Calculated properties

## amorphous HfO2 with 6.7 OH per nm², surface Hf atom (bonded to 6 O, and to O of the adsorbate; 3.3 Å below the adsorbate-free surface's top heavy atom) beside intact adsorbed tBuOH, coverage 0.84 per nm²
HSE06 ΔSCF on r2SCAN+rVV10 geometries results
remark: its lab check passed, but had no case like this; one small patch, and a learned potential made the glass; less sure for a transition metal in a compound
hafnium 4f7/2 core-electron binding energy shift (ΔCEBE) from the same level in the substrate: 0.31 eV